Compound; System; Theory; Remark; Intensity-weighted ⟨ν̃_harm⟩ [cm⁻¹]
α-cristobalite SiO2(101) surface with 4.9 single silanol groups per nm²; "band of the bend of CH bonded to two C and Hf (the 6th highest in wavenumber of 6 such; 3 modes per cell) at the reacting site before the step O-Hf(C5H5)(NMe2)(OH)* + H2O → O-Hf(C5H5)(OH)2* + HNMe2 (earlier: HfCp(NMe2)3 binds at O-H and loses NMe2 as HNMe2, then H2O replaces the grafted group's NMe2 with OH, releasing HNMe2), 1.6 nm² per periodic cell"; PBEsol; such values missed their lab check in r2SCAN+rVV10; 793